Simulation summary

When HfS₂ (P-3m1) with 4.17% of the Hf sites occupied by Nb (6.2×10²⁰ cm⁻³) (bulk layered crystal, periodic array of neutral dopants, at the undoped r2SCAN+rVV10 lattice, a competing form, site symmetry -3m) is calculated with r2SCAN+rVV10 (remark: not checked against measurements), the energy relative to the preferred form with site symmetry 2/m is 0.080 eV, the avg. NN bond length at the Nb atom is 2.510 angstrom, the displacement Δr of Nb relative to the host lattice site is 0.00 angstrom and the total spin moment per impurity is 1 μ_B.